Computed values

Q: What does r²SCAN+rVV10//rev-vdW-DF2 give for the reaction 2 NiCp2(g) + 3 Al(C2H5)3(g) → Ni2Al3(s) + 4 CpH(g) + 9 C2H4(g) + 5/2 H2(g) (remark: this method missed its lab check, putting depositions too far uphill)?
A: The electronic reaction energy is 4.68 eV, the reaction free energy with each gas at 1 bar (200 °C) is -2.83 eV, the reaction free energy with each gas at 1 bar (300 °C) is -4.19 eV and the reaction free energy with each gas at 1 bar (400 °C) is -5.52 eV.

Task: estimate the optB88-vdW//rev-vdW-DF2 result for the reaction Co(CH2CHCH2)(CO)3(g) + Si2Cl6(g) + 2 H2(g) → CoSi2(s) + 3/2 C2H2(g) + 3 CO(g) + 6 HCl(g) (remark: this method missed its lab check, putting depositions too far uphill).
Answer: electronic reaction energy 9.25 eV, reaction free energy with each gas at 1 bar (200 °C) 4.27 eV, reaction free energy with each gas at 1 bar (300 °C) 3.34 eV and reaction free energy with each gas at 1 bar (400 °C) 2.42 eV

Q: What does r²SCAN+rVV10//rev-vdW-DF2 give for the reaction Sc(Me-amd)3(g) + SiH3N(CH3)2(g) → ScSi(s) + CH3NCH2(g) + 3 C2H4(g) + 6 HCN(g) + 13/2 H2(g) (Me-amd: N,N'-dimethylacetamidinate) (remark: this method missed its lab check, putting depositions too far uphill)?
A: The electronic reaction energy is 17.46 eV, the reaction free energy with each gas at 1 bar (200 °C) is 5.81 eV, the reaction free energy with each gas at 1 bar (300 °C) is 3.78 eV and the reaction free energy with each gas at 1 bar (400 °C) is 1.74 eV.

Q: What does RPBE//rev-vdW-DF2 give for the reaction Mo(N(CH3)2)4(g) + 4 BH3(g) → Mo(s) + 4 BH2N(CH3)2(g) + 2 H2(g) (remark: this method missed its lab check, putting depositions too far uphill)?
A: The electronic reaction energy is -8.08 eV, the reaction free energy with each gas at 1 bar (200 °C) is -8.28 eV, the reaction free energy with each gas at 1 bar (300 °C) is -8.35 eV and the reaction free energy with each gas at 1 bar (400 °C) is -8.43 eV.

Q: What does optB88-vdW//rev-vdW-DF2 give for the reaction TaCp(CO)4(g) + 2 SiH4(g) → TaSi2(s) + 5/2 C2H4(g) + 4 CO(g) + 3/2 H2(g) (remark: this method missed its lab check, putting depositions too far uphill)?
A: The electronic reaction energy is 2.43 eV, the reaction free energy with each gas at 1 bar (200 °C) is -0.97 eV, the reaction free energy with each gas at 1 bar (300 °C) is -1.68 eV and the reaction free energy with each gas at 1 bar (400 °C) is -2.38 eV.

Task: estimate the r²SCAN+rVV10//rev-vdW-DF2 result for the reaction 11/8 Mo5Si3(s) + MoOCl4(g) → 21/8 Mo3Si(s) + 1/2 SiO2(s) + SiCl4(g) (remark: this method missed its lab check, putting depositions too far uphill).
Answer: electronic reaction energy -3.61 eV, reaction free energy with each gas at 1 bar (200 °C) -3.37 eV, reaction free energy with each gas at 1 bar (300 °C) -3.33 eV and reaction free energy with each gas at 1 bar (400 °C) -3.28 eV

Q: What does optB88-vdW//rev-vdW-DF2 give for the reaction 5 MoO2Cl2(g) + 31/2 SiH3N(CH3)2(g) → Mo5Si3(s) + 5/2 SiCl4(g) + 31/2 CH3NCH2(g) + 10 SiO(g) + 31 H2(g) (remark: this method missed its lab check, putting depositions too far uphill)?
A: The electronic reaction energy is 28.15 eV, the reaction free energy with each gas at 1 bar (200 °C) is 1.19 eV, the reaction free energy with each gas at 1 bar (300 °C) is -3.60 eV and the reaction free energy with each gas at 1 bar (400 °C) is -8.43 eV.

Task: estimate the optB88-vdW//rev-vdW-DF2 result for the reaction Ru(EtCp)2(g) + 5/6 [AlH(CH3)2]3(g) → RuAl(s) + 3/2 AlH2(CH3)(g) + 2 cyclo[C(CHCH3)CHCHCHCH](g) + 7/4 C2H4(g) + 5/2 H2(g) (remark: this method missed its lab check, putting depositions too far uphill).
Answer: electronic reaction energy 5.40 eV, reaction free energy with each gas at 1 bar (200 °C) 0.61 eV, reaction free energy with each gas at 1 bar (300 °C) -0.23 eV and reaction free energy with each gas at 1 bar (400 °C) -1.07 eV